Simulation summary

the reaction SiH3CH3* → SiH2CH3* + H* on Si-terminated TaSi2(10-12) by rev-vdW-DF2 (remark: a reactant or product has no intact minimum) → Si-H distance in the transition state (breaking bond) 2.06 Å, magnitude of the transition state's imaginary frequency (rigid slab) 487 cm-1, net Bader charge on the adsorbate in the transition state -0.57 e
polar orthorhombic (Pca21) HfO2 with V on 6.25% of the cation sites and N on 3.12% of the anion sites, stress-free, one quasi-random Hf30V2O62N2 cell, uniform polarization reversal with oxygen crossing the cation planes, through Pbcm by r²SCAN+rVV10 (remark: this method missed its lab check; real films switch at far lower fields) → intrinsic coercive field from the path's steepest slope (forward) 16.8 MV/cm, intrinsic coercive field from the path's steepest slope (backward) 16.7 MV/cm
gas-phase reaction Si(OCH3)3(CH2CH2CH3) + SiH3OH → Si(OCH3)2(OSiH3)(CH2CH2CH3) + CH3OH, second reactant: a molecular model of a lone silanol, in its smallest model; surface modeled: silica by r²SCAN-D4//ωB97X-D3(BJ) (remark: not checked against measurements) → reaction enthalpy at 298 K -21.2 kJ/mol
free-standing ZrO2 slab (parent phase: antipolar orthorhombic Pbca, orientation: (001), cation layers: 6), hkl in the 10.1 × 5.3 × 5.1 Å cell setting, 5 H2O/53 Å² adsorbed on each face by r²SCAN+rVV10 (remark: not checked against measurements; some molecules are loosely bound and turn easily; sensitive to the arrangement of H) → mean bond length in cation layer 1 (counted from the face with the higher vacuum level) 2.147 Å, mean bond length in cation layer 2 (counted from the face with the higher vacuum level) 2.150 Å, mean bond length in cation layer 3 (counted from the face with the higher vacuum level) 2.150 Å, mean bond length in cation layer 4 (counted from the face with the higher vacuum level) 2.151 Å, mean bond length in cation layer 5 (counted from the face with the higher vacuum level) 2.151 Å, mean bond length in cation layer 6 (counted from the face with the higher vacuum level) 2.144 Å
gas-phase reaction SiCl4(SMe2) → SiCl4 + Me2S by PBE0-D3(BJ) (remark: a ligand is only loosely held) → Si-S distance to the leaving ligand in the reactant 3.868 Å, total Wiberg-Mayer bond order to the leaving ligand 0.00, Bader charge on the leaving ligand in the reactant 0.01 e, electronic dissociation energy to unrelaxed fragments 18 kJ/mol
clean W(110), surface W atom (bonded to 10 W, and to Cl and Al of the adsorbate; 0.1 Å above the adsorbate-free surface's top heavy atom) beside reacted AlMe2Cl (split into C2H6Al (on W) and Cl (on W)), adsorbed at a surface density of 0.88 × 10¹⁴ per cm² by PBEsol ΔSCF on r²SCAN+rVV10 geometries (remark: its lab check passed, but had no case like this; other products may be lower) → core-level W 4f7/2 binding energy (from the Fermi level, calibrated to one measured line) 31.27 eV, core-level W 4f7/2 binding-energy shift (relative to the substrate's own line) -0.12 eV
amorphous Al2O3 with 7.2 OH/nm², MoOF4 adsorbed on a full inhibitor layer of bis(dimethylamino)dimethylsilane (bound by SiMe2(NMe2)2 + H* → SiC4H12N* + C2H7N; 1.8 per nm²), simulation cell cross-section 1.11 nm² by optB88-vdW//r²SCAN+rVV10 (remark: not checked against measurements; includes a rearrangement of the surface; one patch of a glass that a learned potential made; the slab has a lower form) → molecular adsorption energy (negative if bound) -1.34 eV
amorphous multicomponent oxide with In, Ga and Zn cations in a mole ratio of 1:1:4, Zn atom (bonded to 4 O; 3.73 Å from the defect) (the higher in coupling of 2 such) at an O vacancy holding one H (charge +1; as H on metal; the missing O was bonded to 4 Zn; nearest metals Zn at 2.0 Å, Zn at 2.0 Å, Zn at 2.0 Å, Zn at 3.0 Å and Zn at 3.4 Å) by HSE06 on r²SCAN geometries (remark: such values missed their lab check; a learned potential made the glass) → quadrupole coupling C_Q of ⁶⁷Zn 17.3 MHz
α-quartz SiO2(0001) with 9.7 geminal OH groups per nm², etch step (*O)2SiF(OH) + HF(g) + HF(g) → (*O)SiF2(OH) + *OH + HF(g) (HF breaking the Si-O back bond, with a second HF as the proton's relay), 1.44 nm^2 surface supercell by r²SCAN+rVV10 (remark: not checked against measurements; a better way to the gas may need less) → desorption energy of the gaseous product 0.56 eV
Mn_Si substitutional defect at the (110) twin boundary in MnP-type NiSi, 1 solute atom per 0.68 nm² by r2SCAN meta-GGA (remark: not checked against measurements; the fracture surfaces are metastable) → Rice-Wang change in the work of separation per solute atom (negative if embrittling) (solute left where the cleavage finds it) 0.23 eV, change in the work of separation per area (solute left where the cleavage finds it) 0.05 J/m², free-surface segregation energy from a substitutional site in bulk NiSi (negative if bound) (solute left where the cleavage finds it) -0.48 eV
6.25 cat% Y-doped polar orthorhombic HfO2 (Pca21) with charge-compensating vacancies on 1.56% of the oxygen sites and dopants sequentially filling neighboring cation layers perpendicular to the c axis, σ = 0, Hf30Y2O63 supercell by DFT (PBEsol) (remark: not checked against measurements) → calculated band gap (counting any defect levels) 3.32 eV
subsurface N interstitial at the Al-terminated RuAl(100) surface, 7 N* per cell, areal density 9.8 nm⁻², weakest-binding one moved to its minimum-energy site 2.15–4.3 Å under the surface, other N* staying adsorbed by rev-vdW-DF2 → largest displacement of a host atom (in the cell, from all its N atoms together) 0.59 Å, strain energy of the host lattice (in the cell, from all its N atoms together) 5.43 eV
InGaZnO4 in the amorphous state, In atom (with a share of the trapped electrons; neighbours O at 2.04, 2.12, 2.16, 2.29 and 2.52 Å; nearest metal In at 2.85 Å; 4.98 Å from the defect) at interstitial H (charge -1; as a hydroxyl; nearest metals Ga at 2.7 Å, In at 2.8 Å, In at 2.8 Å, Zn at 2.9 Å and In at 2.9 Å) by r²SCAN ΔSCF (remark: not checked against measurements; a learned potential made the glass; it may ionize in a larger cell; metals trap two of the electrons, and in HSE06 such forms are almost never as stable as charge +1; without the cell's charged background, about 0.2 eV higher per unit of positive charge) → core-level In 3d binding-energy shift (relative to its element's mean in the defect-free film) -0.70 eV
MoF5 + Zn(C2H5)2 → Mo(C2H5)F4 + Zn(C2H5)F (gas-phase ligand exchange) by collision theory for hard spheres 5 Å across (remark: not checked against measurements; no saddle was found, and the real rate may be far lower) → log10 of an upper bound on the rate constant in cm³ molecule⁻¹ s⁻¹ (100 °C, high-pressure limit) -9.6, log10 of an upper bound on the rate constant in cm³ molecule⁻¹ s⁻¹ (200 °C, high-pressure limit) -9.5, log10 of an upper bound on the rate constant in cm³ molecule⁻¹ s⁻¹ (300 °C, high-pressure limit) -9.5, log10 of an upper bound on the rate constant in cm³ molecule⁻¹ s⁻¹ (400 °C, high-pressure limit) -9.5
gas-phase dissociative ionization e⁻ + CF2=CFCH=CH2 → CH2CHCCF2 + F⁺ + 2 e⁻, parent molecule: 1,1,2-trifluoro-1,3-butadiene by CCSD(T)//ωB97X-D3(BJ) → thermochemical threshold energy at 0 K 22.19 eV
the aqueous cleavage of the Si-Si bond of SiH(GeH3)(SiH3)-SiH3 (a cluster model of SiGe) by HF2⁻, 3 further explicit waters, etchant at 1 mol/L, associative path by r²SCAN-D4/SMD//B3LYP-D4 (remark: this method missed its lab check) → Gibbs energy of the reactant complex relative to the separated reactants (25 °C) 30.5 kJ/mol, Gibbs energy of the first transition state relative to the separated reactants (Si-F forms, 25 °C) 62.4 kJ/mol, Gibbs energy of the intermediate relative to the separated reactants (adduct, 25 °C) 55.3 kJ/mol, Gibbs energy of the second transition state relative to the separated reactants (Si-Si breaks and 2 H transfers, 25 °C) 116.7 kJ/mol, Gibbs energy of the product complex relative to the separated reactants (25 °C) -32.5 kJ/mol
gas-phase dissociative electron attachment e⁻ + 4-FC6H4NH2 → C6H5FN (SMILES [NH]c1ccc(F)cc1) + H⁻, parent molecule: 4-fluoroaniline by PBE0-D3(BJ)//ωB97X-D3(BJ) (remark: not checked against measurements) → thermochemical threshold energy at 0 K 3.13 eV
gas-phase Si(GeH3)F3 fragmentation yielding SiF3 and GeH3 by CCSD(T)//ωB97X-D3(BJ) (remark: not checked against measurements) → bond dissociation energy at 0 K 3.42 eV
β-Ga2O3 [C2/m], vacancy of O, charge +1, spin 1/2, on the O site with 3 Ga at a mean 1.91 Å, about Cs symmetry, nucleus: Ga with 3 O at 1.84 to 1.87 Å, with the most spin by DD-PBE0 on HSE06 geometries (remark: this charge is never the stable one) → quadrupole coupling eQVzz/h of ⁶⁹Ga 23.7 MHz, net spin on the atom (in its Voronoi cell) 0.452 electrons
orthorhombic antipolar HfO2 (space group No. 61, Pbca) containing silicon on 6.25% of its cation sites, film constrained in plane to the (001) net of the polar phase, biaxially strained by +1%, own lowest-energy orientation, alloy modeled by one Hf30Si2O64 SQS by DFT-LDA (remark: not checked against measurements) → shortest edge of the pseudocubic cell 4.886 Å, middle edge of the pseudocubic cell 4.998 Å, longest edge of the pseudocubic cell 5.259 Å
aqueous cleavage of the Si-Si bond of SiH(OSiH3)2-SiH3 (a cluster model of silicon's native oxide) by F⁻, 3 added explicit waters, c(etchant) = 1 mol/L, along the associative path by ωB97M-V/SMD//B3LYP-D4 (remark: this method missed its lab check; B3LYP-D4 and ωB97M-V disagree, so the saddle may be misplaced) → Gibbs energy barrier at 25 °C (largest rise from the reactants or any minimum reached first) 48.7 kJ/mol, log10 of the Eyring rate per bond in s⁻¹ (25 °C, 1 mol/L of etchant) 4.3, log10 of the second-order Eyring rate constant per bond in L mol⁻¹ s⁻¹ (25 °C, dilute limit) 4.3
antipolar orthorhombic (Pbca) Hf0.5Zr0.5O2 with Si on 6.25% of the cation sites, clamped to the polar phase's (111) plane at +2% biaxial strain, in its own lowest orientation, one quasi-random Hf15Zr15Si2O64 cell by DFT-LDA (remark: not checked against measurements) → shortest edge of the pseudocubic cell 5.015 Å, middle edge of the pseudocubic cell 5.044 Å, longest edge of the pseudocubic cell 5.207 Å
gas-phase dipolar dissociation e⁻ + Co(SiCl3) → Co⁺ + SiCl3⁻ + e⁻ by CCSD(T)//ωB97X-D3(BJ) (remark: not checked against measurements) → thermochemical threshold energy at 0 K 7.29 eV
zinc-blende Si0.5Ge0.5 [#216], complex of an O interstitial defect and B at the Ge position (O_i–B_Ge), an ordered alloy, charge -1, atom: O with 1 B at 1.41 Å and 1 Si at 1.59 Å, part of the defect by HSE06 ΔSCF on r²SCAN geometries (remark: such values missed their lab check; one k-point can split like atoms by about 0.3 eV) → core-level O 1s binding-energy shift (relative to interstitial O at charge 0) 0.17 eV